According to r2SCAN, F interstitial in amorphous In-Ga-Zn-O (In:Ga:Zn = 2:1:1) (charge -1, as a fluoride ion, with F bonded to Zn at 2.10 Å, Zn at 2.19 Å, In at 2.26 Å) (remark: a learned potential made the glass) has a harmonic frequency of the defect's highest localized mode with the host clamped of 314 cm-1 and a net charge on that F (Bader partitioning) of -0.80 e.

At the RPBE on PBEsol geometries level, interstitial C at the 1/2⟨111⟩ screw dislocation in W [Im-3m] (b = 1/2⟨111⟩, ξ ∥ ⟨111⟩, defect repeated periodically every 8.2 Å along the line) (remark: the same calculation in r2SCAN missed its lab check) shows a binding energy to the dislocation (positive = attractive) of 1.56 eV.

According to PBE0-D3(BJ) on r²SCAN+rVV10 geometries, one CO2 molecule in SiO2 glass of ordinary density modelled by the bond-switching method (min.-energy site, 1 cell, d(center–nearest atom) = 2.68 Å in pristine glass, min. contact d(C···O) = 2.73 Å) (remark: not checked against measurements; the glass is a bond-switching model) has an incorporation energy E_inc (free-gas reference, negative means bound) of -0.42 eV.

At the r²SCAN+rVV10 level, Na/h-BN (one Na atom, pristine unsupported monolayer) (transition state for permeation through the layer) shows an absolute out-of-plane displacement from the sheet mid-plane of 0.02 Å, a q_Bader(Na) of 0.83 e, a site-projected moment of Na (Hirshfeld scheme) of 0.04 μB, a total spin magnetic moment of 1 μB, a minimum Na–N distance of 1.95 Å and a minimum Na–B distance of 2.06 Å.